Computed values

DFT-PBEsol run on As at the Σ11 (332)[1-10] symmetric tilt grain boundary in bcc Mo, one solute atom per 0.93 nm² (remark: the same calculation in r2SCAN missed its lab check) finished: ΔE_seg for the most stable segregation site, bulk Mo substitutional reference (negative = attractive) = -0.76 eV